Simulation summary

At the HSE06 level, a nearest-neighbor Mg_Si–F_i pair in quartz (SiO2) (P3_221) (charge -2, spin 1/2, about C1 symmetry, nucleus: O with 2 Si at 1.59 to 1.69 Å, 2.34 Å from the atom with the most spin) shows an isotropic ¹⁷O hyperfine coupling a of -11.6 MHz, an axial ¹⁷O hyperfine coupling b (A∥ = a + 2b) of -9.81 MHz, a quadrupole coupling eQVzz/h of ¹⁷O of -4.69 MHz, a field-gradient asymmetry η of 0.27, a net spin on the atom (in its Voronoi cell) of 0.050 electrons and a net s spin on the atom (in its PAW sphere) of 0.002 electrons.

According to PBEsol on HSE06 geometries, a nearest-neighbor C_O–H_i pair in alpha-Al2O3 (charge 0, spin 1/2, about C1 symmetry, nucleus: O with 4 Al at 1.86 to 1.99 Å, 2.72 Å from the atom with the most spin) has an isotropic ¹⁷O hyperfine coupling a of -10.7 MHz, an axial ¹⁷O hyperfine coupling b (A∥ = a + 2b) of -7.01 MHz, a quadrupole coupling eQVzz/h of ¹⁷O of 2.21 MHz and a net spin on the atom (in its Voronoi cell) of 0.043 electrons.

At the r²SCAN on HSE06 geometries level, a vacancy of Zr in HfZrO4 (Pc) (polar orthorhombic phase, Hf and Zr in alternate (001) planes, charge -1, spin 1/2, about C1 symmetry, nucleus: O with 2 Hf at 2.15 to 2.22 Å and 2 Zr at 2.16 to 2.32 Å, 2.48 Å from the atom with the most spin) (remark: the state is in doubt; in a test radical the isotropic part was over 25% off the all-electron value) shows an isotropic ¹⁷O hyperfine coupling a of -2.91 MHz and an axial ¹⁷O hyperfine coupling b (A∥ = a + 2b) of -4.90 MHz.

According to r²SCAN on HSE06 geometries, Hf_i in baddeleyite-type HfO2 (charge +1, spin 1/2, about C1 symmetry, nucleus: O with 4 Hf at 2.11 to 2.25 Å, 3.35 Å from the atom with the most spin) (remark: in a test radical the isotropic part was over 25% off the all-electron value) has an isotropic ¹⁷O hyperfine coupling a of -17.8 MHz and an axial ¹⁷O hyperfine coupling b (A∥ = a + 2b) of -3.60 MHz.